Ti2Pd2GeSi [R3m] by HSE06 → calculated bandgap energy 1.05 eV
Cu2VTeS3 [Cm], +0.75% biaxial strain in the (001) plane by HISS+SOC → calculated bandgap energy 0.00 eV
monoclinic O<sub>4</sub>PdS [C2/c] by PBEsol → calculated bandgap energy 1.17 eV
SiPtO4 [I41md] by r2SCAN → calculated bandgap energy 1.62 eV
n = 2 Ruddlesden–Popper O<sub>7</sub>Sr<sub>3</sub>Ti<sub>2</sub> by RS-DDH → calculated bandgap energy 3.85 eV [observed: band gap 3.2 eV (layered perovskite)]
rhombohedral Al<sub>2</sub>Ga<sub>2</sub>In<sub>3</sub>P<sub>7</sub> [R3m] by HSE06 → calculated bandgap energy 1.94 eV
tetragonal GeO<sub>4</sub>Si [I4<sub>1</sub>md], +2% uniaxial strain along [110] by PBEsol → calculated bandgap energy 2.98 eV
tetragonal IrRu [P4/nmm], on the lattice of RuNi by MGGAC → calculated bandgap energy 0.00 eV
alpha′-CoFe by HSE12s → calculated bandgap energy 0.00 eV [observed: CoFe (phase not stated): band gap 0 eV (metallic, no gap)]
monoclinic Ag<sub>5</sub>Ge [C2/m] by r2SCAN+SOC → calculated bandgap energy 0.00 eV
breithauptite (NiSb) [P63/mmc] by HSE06 → calculated bandgap energy 0.00 eV
NbCuSe2 [P63mc] by HSE06 (remark: doubtful) → calculated bandgap energy 0.30 eV
KGaGeSeS3 [P1] by r2SCANh → calculated bandgap energy 3.45 eV
monoclinic Al<sub>5</sub>AsGaP<sub>5</sub> [Cm] by DD-r2SCANH → calculated bandgap energy 2.44 eV
ScAgCuAl [F-43m] by HSEsol → calculated bandgap energy 0.00 eV
rhombohedral HgIn<sub>4</sub>SSb<sub>4</sub> [R3m], -1% uniaxial strain along [1-100] by HSE12 → calculated bandgap energy 0.33 eV